Computed values

TiOBr2 (space group Imm2) by an independent-particle absorption spectrum (r2SCAN+rVV10, shifted to HSE06's gap) → double refraction for 589 nm light 0.213, real refractive index (589 nm) 2.39, computed absorption onset offset E_onset − E_g 0.19 eV
NiSiP (space group #198) by DFT (r2SCAN) → computed energy band gap 0.00 eV
Th2IrGe2 (space group C2/m) by PBEsol, Reuss's bound at 300 K → B_R (300 K, PBEsol) 107 GPa
CuW3O9 (space group #123) by r2SCAN, from the Fermi surface → directionally averaged Drude plasma energy 3.99 eV
PtTiO4 (space group #65) by hybrid DFT (HSE06) → computed E_g (direct) 1.34 eV
Na2HfF6 (space group P-31m) by DFT (r2SCAN) → low-frequency dielectric constant 5.6
CuTe2I (space group P21/c) by r2SCAN+rVV10 → electron band mass 1.02 m_e
scandium(III) selenide (space group #148) by DFT (r2SCAN) → average volume per atom 24.5 Å^3/atom
Ti4As3 (space group I-43d) by PBEsol, at 300 K with vibrations → mean atomic volume at T = 300 K from the PBEsol functional with lattice vibrations 15.79 Å^3/atom
YPd2Al3 (space group #191) by DFT (r2SCAN) → magnetic moment per atom 0.00 Bohr magnetons per atom
NaZnP (space group #129) by hybrid DFT (HSE06) → computed energy band gap 1.80 eV
lead magnesium tungstate (space group #225) by DFT (r2SCAN) → high-frequency dielectric constant 5.95, lowest Γ-point optical vibrational wavenumber -126 cm^-1, wavenumber of the highest vibrational mode at the Brillouin zone center with TO–LO splitting 849 cm^-1